* Ag2CoSn3Se8 in R-3m, neutral Sn vacancy, 28-atom cell: DFT (LDA) density of states within about 0.4 eV of the Fermi level 0.485 states/eV per atom, net spin moment of the cell 0.000 μB, largest spin moment on one atom 0.000 μB
* W$_{2}$Mo$_{7}$Pt$_{3}$ in Pm, monoclinic, hafnium-on-molybdenum substitution (HfMo) (site 3 of 4), 1/14 substitution: TM density of states within about 0.4 eV of the Fermi level 0.848 states/eV per atom
* TaRuCu2 in I4/mmm, Ni substituting for Ru, 1 in 9: hybrid DFT (HSE06) density of states within about 0.4 eV of the Fermi level 0.272 states/eV per atom
* SnSi$_{6}$CGe$_{6}$ in Cm, monoclinic, phosphorus-on-germanium substitution (PGe) (site 6 of 6), 1/18 substitution: hybrid DFT (HSE06) density of states within about 0.4 eV of the Fermi level 0.045 states/eV per atom
* MoWGe$_{2}$Si$_{2}$ in Amm2, orthorhombic: DFT (r2SCAN) density of states within about 0.4 eV of the Fermi level 0.146 states/eV per atom, energy of mixing from WGeSi and MoGeSi in the Fmm2 structure -1.867 meV/atom
* Mn4WNb in F-43m: DFT-PBEsol density of states within about 0.4 eV of the Fermi level 1.399 states/eV per atom, spin polarisation near the Fermi level 0.15 %, largest spin moment on one atom 0.091 μB
* CoGa$_{4}$Al in I4/mcm, tetragonal, lead-on-aluminum substitution (PbAl), 1/4 substitution: HISS density of states within about 0.4 eV of the Fermi level 0.228 states/eV per atom
* VZrCN in R-3m, Ti substituting for V, 1 in 8: DFT (LDA) density of states within about 0.4 eV of the Fermi level 0.422 states/eV per atom
* La$_{2}$PdCu$_{3}$ in Fmmm, orthorhombic, neutral vacancy on the lanthanum sublattice (VLa) (next to 8 Cu and 4 Pd), 36-atom supercell: hybrid DFT (HSE06) density of states within about 0.4 eV of the Fermi level 0.481 states/eV per atom
* ZrNb2MoS8 in P3m1: rVV10 density of states within about 0.4 eV of the Fermi level 0.425 states/eV per atom, spin polarisation near the Fermi level -7.81 %, largest spin moment on one atom 0.300 μB
* D0c Pt$_{3}$Al, chromium-on-aluminum substitution (CrAl), 1/8 substitution: r2SCAN+rVV10 density of states within about 0.4 eV of the Fermi level 0.624 states/eV per atom, spin polarisation near the Fermi level 15.54 %, largest spin moment on one atom 2.981 μB
* Sr$_{3}$Ti$_{2}$AlO$_{9}$ in P-3m1, trigonal: r2SCAN+D3(BJ) density of states within about 0.4 eV of the Fermi level 0.368 states/eV per atom